DFT results

compound  symmetry  functional  remark  result
IrNiSe4  C2/m  rVV10  without LO-TO splitting  highest phonon wavenumber at q = 0 (without LO–TO splitting) 237 1/cm
TiTa2WN4  P3m1  rMS-RPBEl  -  DOS near E$_{F}$ (about ±0.4 eV) 0.243 states/eV per atom